First-principles data

Q: What does transition-state theory on r2SCAN+rVV10 give for the reaction O-H* + Ru(EtCp)2 → O-Ru(EtCp)* + EtCpH (Ru(EtCp)2 = bis(ethylcyclopentadienyl)ruthenium) at a full inhibitor layer of butanoic acid (bound by nPrCOOH + OH* → C4H7O2* + H2O; 3.4 per nm²) on a-SiO2 with a surface OH coverage of 4.1 per nm² (in-plane cell area 1.45 nm², pressure of the gas 10 Pa) (remark: not checked against measurements; a higher saddle may lie on the way; one patch of a glass that a learned potential made; the slab has a lower form; with estimated vibrations)?
A: The base-10 logarithm of the per-site net rate in s⁻¹ at 150 °C, assuming no competing reactions is -42.7, the base-10 logarithm of the per-site net rate in s⁻¹ at 250 °C, assuming no competing reactions is -35.2 and the base-10 logarithm of the per-site net rate in s⁻¹ at 350 °C, assuming no competing reactions is -30.1.